Calculated properties

At the HSE06 hybrid DFT level, perovskite yttrium chromite (alternating spin-up and spin-down (010) planes) shows a magnetic moment of 0.0 μB/atom.